Relaxed structures from a DFT study of Si on Al's site at the Al core of the 90° Shockley partial in AlAs (F-43m)

They can include metastable forms and reference structures, such as a clean host or a free molecule. Learned potentials proposed many of the starting structures, and made any amorphous part.

The defect in the dipole's cell (Al287As288Si, charge +3), relaxed in r2SCAN:
576
Lattice="19.6482 -19.728 0.0167 22.0094 19.728 -0.0284 0 0 16.0645" pbc="T T T"
As 20.431 -16.856 0.014
Al 22.723 -16.02 0.022
As 15.682 -13.563 0.012
As 22.628 -13.56 0.012
Al 18.007 -12.738 0.011
Al 24.91 -12.693 0.008
As 10.99 -10.277 0.023
As 27.229 -6.992 0.001
Al 29.54 -6.213 0.019
Al 8.606 -6.147 0.018
As 8.509 -3.685 0.022
As 29.608 -3.747 0.014
Al 3.812 -2.87 0.016
Al 1.105 0.417 0.019
As 35.479 2.827 0.009
As 14.405 2.971 0.008
Al 37.804 3.703 -0.012
Al 16.72 3.75 0
As 30.652 6.111 0.037
As 16.744 6.185 0.005
As 23.639 6.174 -0.006
Al 19.052 7 -0.003
Al 25.971 6.987 0.002
Al 32.991 6.96 0.004
As 12.157 9.432 -0.011
As 19.065 9.448 0.003
As 26.001 9.45 -0.002
Al 14.461 10.226 0.027
Al 21.37 10.281 -0.006
Al 28.328 10.269 0.011
As 21.325 12.739 -0.01
As 28.298 12.737 -0.005
Al 16.726 13.485 -0.005
Al 23.633 13.563 -0.012
As 23.514 16.022 -0.022
Al 18.892 16.829 -0.023
As 3.448 -0.421 0.083
Al 7.935 0.416 0.072
Al 30.639 3.629 0.096
As 14.434 12.667 0.072
Al 31.926 -3.02 0.229
Si 13.971 0.648 0.247
As 32.483 -0.612 0.744
Al 11.652 0.618 1.347
As 34.785 -0.619 1.749
As 12.25 -3.594 1.855
Al 14.672 -2.831 1.95
As 28.848 -0.474 1.937
Al 24.388 0.431 1.923
As 10.991 2.932 1.91
As 16.982 -16.846 2.017
Al 19.292 -16.015 2.024
As 19.173 -13.557 2.019
As 26.061 -13.524 1.997
Al 14.48 -12.772 2.021
Al 21.481 -12.735 2.018
As 14.477 -10.287 2.015
As 21.45 -10.276 2.011
As 28.334 -10.265 1.998
Al 16.813 -9.461 2.014
Al 30.649 -9.514 2.008
Al 9.829 -9.417 2.034
Al 23.754 -9.444 2.012
As 30.645 -7.085 2.014
As 16.861 -6.986 2.009
As 23.788 -6.987 2.005
As 9.841 -6.919 2.021
Al 19.201 -6.173 2.005
Al 26.097 -6.179 2.005
Al 12.188 -6.092 1.953
As 5.033 -3.677 2.03
As 19.34 -3.707 2.002
As 26.196 -3.718 1.996
Al 35.155 -3.05 2.017
Al 21.683 -2.864 1.993
Al 28.505 -2.933 2.013
As 15.257 -0.378 1.966
As 22.036 -0.414 1.964
Al 17.574 0.442 1.982
Al 39.334 0.431 1.975
As 4.225 2.868 2.006
As 17.788 2.885 2.008
As 24.698 2.88 1.986
Al 34.202 3.58 2.02
Al 20.1 3.721 2
Al 27.068 3.682 1.999
Al 6.477 3.76 1.972
Al 13.236 3.825 1.994
As 27.143 6.15 2.006
As 34.151 6.077 2.003
As 13.305 6.243 1.996
As 20.184 6.172 2.004
Al 8.698 7.03 1.959
Al 15.615 7.003 2.012
Al 22.498 7.007 2.003
Al 29.49 6.956 2.049
As 15.618 9.438 2.029
As 29.516 9.442 2.02
As 22.526 9.465 2.004
Al 17.916 10.26 2.012
Al 24.844 10.289 2.005
As 17.873 12.709 2.013
As 24.813 12.753 2
Al 20.164 13.55 2
Al 27.132 13.585 2.005
As 20.046 16.007 1.987
Al 22.332 16.849 1.986
As 22.011 19.305 1.999
Al 32.937 -6.305 2.122
Al 7.351 -2.807 2.062
Al 4.642 0.425 2.068
As 7.03 -0.355 2.196
As 31.767 2.78 2.153
As 32.895 -3.871 2.266
Al 31.081 0.41 2.475
As 11.837 -0.395 3.649
Al 11.192 -2.785 3.919
As 38.125 -0.425 3.922
Al 27.704 0.416 3.895
Al 35.744 0.415 3.886
Al 9.851 3.805 3.938
As 20.449 -16.852 4.03
Al 22.744 -16.021 4.034
As 15.679 -13.569 4.024
As 22.629 -13.567 4.027
Al 18.004 -12.742 4.024
Al 24.92 -12.735 4.018
As 10.993 -10.281 4.035
As 17.98 -10.277 4.02
As 24.883 -10.286 4.017
Al 20.301 -9.458 4.018
Al 27.183 -9.486 4.009
Al 13.317 -9.417 4.014
As 20.344 -6.994 4.013
As 27.185 -7.049 4.013
As 13.34 -6.918 3.991
Al 29.501 -6.338 4.022
Al 22.661 -6.163 4.011
Al 15.697 -6.134 4.002
Al 8.686 -6.027 4.032
As 29.492 -3.92 4.005
As 36.29 -3.774 4.047
As 22.787 -3.702 4.005
As 15.805 -3.648 3.992
As 8.722 -3.501 4.034
Al 3.802 -2.874 4.029
Al 18.202 -2.873 4.004
Al 25.108 -2.876 4.001
As 18.598 -0.428 4.012
As 25.398 -0.42 3.972
Al 1.147 0.424 4.015
Al 14.098 0.449 3.967
Al 20.946 0.427 3.995
As 28.215 2.839 4.03
As 14.347 2.893 3.965
As 21.213 2.878 4.007
As 35.456 2.856 4.009
As 7.571 3.003 4
Al 16.65 3.718 4
Al 23.55 3.717 3.999
Al 37.799 3.697 3.989
As 9.858 6.239 3.951
As 16.733 6.163 4.016
As 23.651 6.178 4.007
Al 12.151 7.03 3.999
Al 19.041 6.988 4.01
Al 25.984 7.002 4.011
Al 32.993 6.952 4.018
As 19.061 9.437 4.015
As 12.153 9.458 4.013
As 26.026 9.474 4.01
Al 14.468 10.215 4.043
Al 21.365 10.276 4.012
Al 28.357 10.314 4.02
As 21.323 12.733 4.008
As 28.364 12.804 4.007
Al 16.728 13.5 4.03
Al 23.629 13.56 4.005
As 23.509 16.019 3.996
Al 18.887 16.85 3.986
As 3.485 -0.418 4.051
Al 30.626 3.624 4.15
As 30.649 6.107 4.081
As 14.452 12.645 4.088
Al 31.704 -3.045 4.268
Al 8.044 0.606 4.274
As 31.188 -0.627 4.802
Al 10.397 0.672 5.321
As 28.875 -0.622 5.776
As 34.811 -0.484 5.925
Al 39.31 0.42 5.939
As 10.971 2.977 5.931
Al 13.239 3.776 5.933
As 16.964 -16.854 6.027
Al 19.282 -16.024 6.035
As 19.165 -13.563 6.036
As 26.066 -13.519 6.039
Al 14.515 -12.729 6.032
Al 21.476 -12.743 6.034
As 14.492 -10.255 6.019
As 21.442 -10.283 6.029
As 28.34 -10.27 6.015
Al 23.747 -9.456 6.022
Al 30.649 -9.5 6.042
Al 9.83 -9.417 6.042
Al 16.823 -9.44 6.023
As 16.862 -6.968 6.01
As 23.774 -7.002 6.022
As 9.843 -6.918 6.037
Al 19.203 -6.167 6.019
Al 26.084 -6.211 6.022
Al 12.186 -6.085 6.018
As 26.157 -3.76 6.018
As 5.025 -3.699 6.027
As 19.337 -3.703 6.012
As 12.247 -3.579 6.018
Al 28.469 -3.042 6.003
Al 14.666 -2.881 6.038
Al 21.682 -2.865 6.013
Al 35.13 -2.948 6.035
Al 7.339 -2.831 6.029
As 15.111 -0.43 6.009
As 22.019 -0.415 6.018
Al 17.49 0.427 6.011
Al 24.35 0.443 5.999
As 4.23 2.876 6.032
As 17.745 2.873 6.014
As 24.678 2.889 6.016
Al 20.077 3.71 6.012
Al 27.036 3.705 6.016
Al 6.488 3.767 6.026
As 13.294 6.205 5.998
As 20.175 6.163 6.018
As 27.133 6.168 6.026
As 34.199 6.157 6.025
Al 8.71 7.019 5.973
Al 15.601 6.992 6.02
Al 22.495 6.997 6.015
As 15.614 9.428 6.049
As 22.523 9.455 6.018
As 29.512 9.461 6.035
Al 17.916 10.245 6.024
Al 24.843 10.279 6.018
As 17.883 12.691 6.026
As 24.81 12.742 6.011
Al 20.166 13.555 6.013
Al 27.129 13.569 6.01
As 20.047 16.016 5.997
Al 22.335 16.857 6.001
As 22.019 19.315 5.981
As 30.645 -7.065 6.05
Al 32.946 -6.299 6.108
Al 4.53 0.423 6.093
Al 34.28 3.692 6.051
Al 29.477 6.98 6.064
As 32.912 -3.861 6.195
As 6.838 -0.416 6.151
As 31.947 2.831 6.172
Al 32.598 0.452 6.488
As 10.513 -0.344 7.738
As 25.55 -0.417 7.949
Al 27.94 0.42 7.911
Al 35.969 0.395 7.886
Al 9.847 3.814 7.93
As 20.442 -16.853 8.044
Al 22.736 -16.018 8.048
As 15.682 -13.559 8.043
As 22.634 -13.559 8.041
Al 18.005 -12.731 8.044
Al 24.917 -12.694 8.032
As 17.974 -10.262 8.039
As 24.898 -10.248 8.031
Al 20.299 -9.451 8.037
Al 13.323 -9.443 8.031
Al 27.206 -9.45 8.023
As 13.363 -6.961 8.008
As 20.338 -6.986 8.033
As 27.231 -6.999 8.03
Al 15.714 -6.168 8.03
Al 22.66 -6.161 8.031
Al 8.626 -6.125 8.048
As 29.609 -3.751 8.047
As 36.283 -3.798 8.023
As 15.847 -3.698 8.027
As 22.789 -3.696 8.026
As 8.553 -3.65 8.05
Al 3.824 -2.866 8.045
Al 18.215 -2.883 8.025
Al 25.116 -2.864 8.02
Al 10.88 -2.809 7.968
As 18.561 -0.431 8.025
As 38.274 -0.436 7.977
Al 1.115 0.42 8.049
Al 20.898 0.428 8.014
Al 14.438 0.653 8.029
As 35.479 2.829 8.041
As 7.628 2.889 8.02
As 21.193 2.876 8.022
As 28.243 2.858 8.001
As 14.319 3.028 8.008
Al 23.531 3.72 8.022
Al 37.804 3.705 8.019
Al 16.676 3.756 8.022
As 9.852 6.237 7.987
As 16.735 6.189 8.032
As 23.638 6.176 8.028
Al 12.157 6.999 8.009
Al 19.048 6.999 8.027
Al 25.972 6.992 8.035
Al 32.99 6.962 8.036
As 12.159 9.428 8.023
As 19.064 9.447 8.035
As 26.006 9.457 8.031
Al 21.37 10.281 8.026
Al 28.335 10.281 8.044
As 21.328 12.74 8.022
As 28.314 12.754 8.027
Al 16.726 13.484 8.027
Al 23.637 13.566 8.02
As 23.524 16.026 8.009
Al 18.89 16.828 8.009
As 10.989 -10.274 8.054
Al 29.542 -6.218 8.053
As 3.466 -0.416 8.111
Al 8.039 0.443 8.085
Al 30.639 3.63 8.13
As 30.652 6.112 8.07
Al 14.461 10.225 8.059
As 14.434 12.666 8.105
Al 31.926 -3.022 8.262
As 32.483 -0.614 8.776
As 34.784 -0.62 9.781
As 12.241 -3.619 9.92
Al 11.039 0.649 9.86
As 16.984 -16.845 10.046
As 19.175 -13.555 10.048
As 26.063 -13.516 10.027
Al 21.484 -12.735 10.048
As 14.476 -10.283 10.046
As 21.452 -10.276 10.041
As 28.337 -10.264 10.03
Al 30.654 -9.521 10.045
Al 23.756 -9.447 10.041
As 30.647 -7.091 10.047
As 23.789 -6.991 10.035
Al 19.194 -6.167 10.043
Al 26.099 -6.184 10.034
Al 12.182 -6.112 9.995
As 19.325 -3.699 10.047
As 26.197 -3.723 10.026
Al 35.155 -3.051 10.049
Al 14.654 -2.878 10.005
Al 21.672 -2.865 10.031
Al 28.505 -2.935 10.044
As 28.851 -0.477 9.968
As 22.007 -0.413 10.016
Al 17.475 0.427 10.03
Al 24.369 0.43 9.963
Al 39.332 0.431 10.002
As 4.232 2.873 10.037
As 17.741 2.873 10.03
As 24.692 2.877 10.019
As 10.91 3.032 10
Al 20.069 3.712 10.028
Al 27.064 3.68 10.03
Al 6.479 3.773 10.009
As 27.14 6.148 10.038
As 34.151 6.078 10.035
As 13.284 6.214 10.036
As 20.172 6.164 10.035
Al 8.7 7.033 9.995
Al 15.599 6.988 10.046
Al 22.49 7.003 10.035
As 22.524 9.462 10.036
Al 17.91 10.252 10.044
Al 24.844 10.29 10.037
As 17.871 12.703 10.045
As 24.818 12.756 10.031
Al 20.162 13.546 10.031
Al 27.139 13.592 10.036
As 20.045 16.004 10.017
Al 22.332 16.848 10.015
As 22.007 19.304 10.019
Al 19.295 -16.013 10.051
Al 14.48 -12.769 10.052
Al 16.81 -9.45 10.051
Al 9.825 -9.421 10.066
As 16.851 -6.971 10.056
As 9.834 -6.924 10.057
As 5.046 -3.666 10.06
Al 7.368 -2.799 10.087
As 15.097 -0.42 10.074
Al 4.67 0.435 10.085
Al 34.202 3.58 10.052
Al 13.225 3.789 10.063
Al 29.487 6.954 10.081
As 15.61 9.425 10.062
As 29.512 9.441 10.053
Al 32.938 -6.308 10.155
As 7.089 -0.335 10.202
As 31.768 2.779 10.184
As 32.895 -3.873 10.298
Al 31.082 0.41 10.506
As 11.787 -0.46 11.871
Al 27.705 0.415 11.924
Al 35.745 0.414 11.918
As 24.884 -10.286 12.048
Al 20.302 -9.459 12.049
Al 27.183 -9.486 12.042
Al 13.317 -9.424 12.049
As 20.345 -6.996 12.043
As 27.186 -7.05 12.044
As 13.338 -6.927 12.032
Al 22.662 -6.166 12.042
As 29.494 -3.92 12.036
As 22.788 -3.706 12.034
Al 11.147 -2.863 11.989
Al 18.177 -2.866 12.048
Al 25.108 -2.88 12.03
As 25.4 -0.424 11.999
As 38.126 -0.426 11.951
Al 1.143 0.424 12.031
Al 20.881 0.427 12.035
As 14.332 2.892 12.034
As 21.195 2.874 12.031
As 35.457 2.856 12.04
Al 16.643 3.715 12.043
Al 23.537 3.711 12.027
Al 37.8 3.696 12.019
As 23.644 6.172 12.037
As 9.845 6.276 12.011
Al 19.034 6.983 12.043
Al 25.978 6.997 12.042
As 19.057 9.433 12.047
As 26.02 9.468 12.042
Al 21.362 10.273 12.043
As 21.321 12.731 12.039
As 28.354 12.795 12.041
Al 23.628 13.559 12.036
As 23.508 16.017 12.024
Al 18.887 16.848 12.016
As 20.448 -16.853 12.058
Al 22.743 -16.021 12.067
As 15.68 -13.569 12.055
As 22.629 -13.567 12.056
Al 18.005 -12.742 12.055
Al 24.92 -12.734 12.053
As 10.991 -10.285 12.067
As 17.98 -10.277 12.051
Al 29.502 -6.338 12.053
Al 15.687 -6.121 12.059
Al 8.674 -6.046 12.071
As 36.29 -3.776 12.078
As 15.777 -3.625 12.072
As 8.69 -3.521 12.079
Al 3.8 -2.872 12.058
As 3.48 -0.417 12.052
As 18.494 -0.412 12.081
Al 14.036 0.468 12.114
As 28.214 2.837 12.06
As 7.541 3.023 12.052
Al 9.806 3.858 12.059
As 30.649 6.104 12.112
As 16.723 6.158 12.051
Al 32.992 6.949 12.05
Al 12.155 7.015 12.053
As 12.156 9.446 12.052
Al 14.468 10.21 12.079
Al 28.351 10.306 12.053
As 14.452 12.642 12.121
Al 16.727 13.497 12.062
Al 30.626 3.622 12.181
Al 31.705 -3.046 12.299
Al 8.02 0.633 12.329
As 31.19 -0.627 12.833
Al 10.319 0.626 13.491
As 28.878 -0.621 13.806
As 16.866 -6.974 14.045
Al 19.205 -6.168 14.049
As 26.159 -3.761 14.048
As 19.338 -3.705 14.038
Al 28.47 -3.041 14.033
Al 21.681 -2.868 14.041
As 34.814 -0.484 13.958
As 22.015 -0.418 14.028
Al 24.348 0.441 14.018
Al 39.312 0.419 13.968
As 10.964 2.949 13.989
As 17.753 2.872 14.046
As 24.675 2.886 14.041
Al 13.239 3.739 14.037
Al 20.081 3.707 14.043
Al 27.034 3.702 14.044
As 20.172 6.161 14.05
Al 8.696 7.037 14.033
Al 22.491 6.994 14.047
As 22.519 9.452 14.049
Al 24.838 10.274 14.05
As 24.801 12.735 14.043
Al 20.165 13.553 14.045
Al 27.119 13.561 14.045
As 20.045 16.015 14.028
Al 22.334 16.856 14.031
As 22.022 19.315 14.006
As 16.962 -16.856 14.057
Al 19.28 -16.027 14.065
As 19.165 -13.567 14.065
As 26.056 -13.515 14.08
Al 14.516 -12.734 14.065
Al 21.476 -12.745 14.065
As 14.494 -10.261 14.053
As 21.443 -10.286 14.059
As 28.334 -10.257 14.056
Al 23.748 -9.458 14.055
Al 30.647 -9.497 14.075
Al 9.827 -9.427 14.075
Al 16.825 -9.445 14.055
As 30.645 -7.063 14.082
As 23.776 -7.005 14.052
As 9.835 -6.93 14.074
Al 32.947 -6.298 14.14
Al 26.084 -6.212 14.053
Al 12.181 -6.106 14.061
As 5.003 -3.709 14.06
As 12.23 -3.609 14.073
Al 35.132 -2.948 14.067
Al 7.308 -2.828 14.075
Al 14.623 -2.822 14.12
Al 4.485 0.416 14.112
Al 17.385 0.442 14.114
As 4.211 2.874 14.07
Al 34.28 3.691 14.083
Al 6.466 3.77 14.087
As 13.296 6.176 14.053
As 27.131 6.164 14.056
As 34.199 6.155 14.057
Al 15.599 6.982 14.063
Al 29.475 6.975 14.095
As 15.612 9.421 14.084
As 29.508 9.454 14.067
Al 17.914 10.241 14.058
As 17.882 12.688 14.058
As 32.913 -3.86 14.227
As 6.77 -0.418 14.165
As 31.947 2.83 14.204
As 14.948 -0.329 14.272
Al 32.6 0.452 14.519
As 10.238 -0.422 15.749
Al 27.944 0.42 15.938
Al 35.972 0.394 15.919
As 13.369 -6.97 16.044
Al 25.119 -2.863 16.048
Al 10.819 -2.823 15.978
As 18.595 -0.436 16.033
As 25.554 -0.416 15.969
As 38.28 -0.435 16.01
Al 20.92 0.429 16.029
As 28.243 2.859 16.031
Al 9.865 3.794 15.997
As 9.849 6.226 16.024
Al 12.15 7.003 16.047
As 17.978 -10.271 16.067
As 24.895 -10.246 16.067
Al 20.301 -9.455 16.067
Al 13.325 -9.449 16.066
Al 27.201 -9.441 16.062
As 20.343 -6.99 16.061
Al 15.715 -6.167 16.059
Al 22.663 -6.162 16.06
As 36.284 -3.797 16.055
As 15.853 -3.697 16.052
As 22.794 -3.697 16.052
Al 18.222 -2.882 16.052
As 7.628 2.883 16.057
As 21.205 2.878 16.051
Al 23.539 3.719 16.051
